Computed values

mBEEF gives Sc5Sb in Cmmm a N(E) within ~0.2 eV of EF of 1.470 states/eV per atom.
HSEsol gives In3AlN3Sb in P3m1 a N(E) within ~0.2 eV of EF of 0.137 states/eV per atom.
LDA predicts that AgCuZn4 in C2/m has a N(E) within ~0.2 eV of EF of 0.211 states/eV per atom.
HSE12s gives TiCoPtCu in Pmmm (at 6 GPa) a N(E) within ~0.2 eV of EF of 0.213 states/eV per atom and a mean Fermi speed of 4.757 10⁵ m/s.
PBEsol predicts that Mg2Pt3Si in R-3m (on the lattice of Mg2Ni3Si) has a N(E) within ~0.2 eV of EF of 0.251 states/eV per atom.
r²SCAN+rVV10 predicts that MoSn2S4Se2 in C2/m has a N(E) within ~0.2 eV of EF of 0.191 states/eV per atom, a spin polarization ratio near the Fermi energy of 65.52 % and a maximum atom-resolved spin moment of 1.644 μ_B.
HSE06 predicts that HfTi3C3Si in R3m (+0.5% uniaxial strain along [0001]) has a N(E) within ~0.2 eV of EF of 0.248 states/eV per atom, a strain energy Es of 0.315 meV atom⁻¹ and a σ (uniaxial, tension positive) of 1.639 GPa.
PBEsol predicts that ScRhSnAl4 in P4/mmm (+0.5% biaxial strain in the (100) plane) has a N(E) within ~0.2 eV of EF of 0.345 states/eV per atom, a strain energy Es of 0.630 meV atom⁻¹ and a mean in-plane stress σ∥ (positive = tensile) of 1.102 GPa.
rev-vdW-DF2 predicts that Ta2GaSe2 in R-3m (-0.75% biaxial strain in the (0001) plane) has a N(E) within ~0.2 eV of EF of 0.453 states/eV per atom, a strain energy Es of 1.302 meV atom⁻¹ and a mean in-plane stress σ∥ (positive = tensile) of -1.359 GPa.
OFR2 gives TaWIrNi5 in Amm2 a N(E) within ~0.2 eV of EF of 0.675 states/eV per atom.
vdW-DF3-opt2 predicts that NbAu2 in P6/mmm has a N(E) within ~0.2 eV of EF of 0.337 states/eV per atom and a mean Fermi speed of 5.740 10⁵ m/s.
r2SCAN predicts that BaPd5 in P6/mmm has a N(E) within ~0.2 eV of EF of 0.903 states/eV per atom.
HISS gives Nb3Ag2 in P63/mmc a N(E) within ~0.2 eV of EF of 0.504 states/eV per atom.
WC gives Fe3Co2Ni in P-3m1 a N(E) within ~0.2 eV of EF of 1.249 states/eV per atom, a spin polarization ratio near the Fermi energy of -75.18 % and a maximum atom-resolved spin moment of 2.748 μ_B.
PBEsol+SOC gives VCd3 in Pm-3m (remark: not the ground state) a N(E) within ~0.2 eV of EF of 0.874 states/eV per atom, a maximum atom-resolved spin moment of 2.411 μ_B and a largest absolute orbital contribution to an atom's magnetic moment of 0.083 μ_B.
vdW-DF-cx gives ZrNb2Ti3Ge2Si in Amm2 (+2.4% biaxial strain in the (010) plane, other dimensions held) a N(E) within ~0.2 eV of EF of 0.363 states/eV per atom.
HISS gives CoPt3 in P4/nmm (on the lattice of CoMn3) a N(E) within ~0.2 eV of EF of 0.435 states/eV per atom and a spin polarization ratio near the Fermi energy of -27.75 %.
PBEsol gives Nb2Cu in I4/mcm (on the lattice of Nb2Pt) a N(E) within ~0.2 eV of EF of 1.230 states/eV per atom.
r²SCAN+SOC gives Co4RuNi in P-6m2 a N(E) within ~0.2 eV of EF of 0.777 states/eV per atom, a maximum atom-resolved spin moment of 1.893 μ_B and a largest absolute orbital contribution to an atom's magnetic moment of 0.079 μ_B.
WC gives VIr3 in Pm-3m (at 2 GPa) a N(E) within ~0.2 eV of EF of 0.550 states/eV per atom and a mean Fermi speed of 4.765 10⁵ m/s.
r²SCAN+D3(BJ) predicts that 1T-ZrTe2 in P-3m1 (+2% uniaxial strain along [11-20]) has a N(E) within ~0.2 eV of EF of 0.209 states/eV per atom, a mean Fermi speed of 3.684 10⁵ m/s, a strain energy Es of 2.543 meV atom⁻¹ and a σ (uniaxial, tension positive) of 1.330 GPa.
optB88-vdW predicts that Rb3RhO4 in I4/mmm has a N(E) within ~0.2 eV of EF of 0.533 states/eV per atom, a spin polarization ratio near the Fermi energy of 98.99 % and a maximum atom-resolved spin moment of 0.899 μ_B.
PBEsol gives TiPt8 in I4/mmm (+1% uniaxial strain along [001], other dimensions held) a N(E) within ~0.2 eV of EF of 0.922 states/eV per atom, a strain energy Es of 1.640 meV atom⁻¹ and a σ (uniaxial, tension positive) of 3.584 GPa.
r2SCAN predicts that Ta3V4 in I4/mmm has a N(E) within ~0.2 eV of EF of 1.546 states/eV per atom, a Voigt–Reuss–Hill shear modulus of 43.29 GPa, a VRH Young's modulus of 121.0 GPa, a second-order elastic constant C11 of 277.3 GPa, a second-order elastic constant C12 of 155.2 GPa and a second-order elastic constant C13 of 154.6 GPa.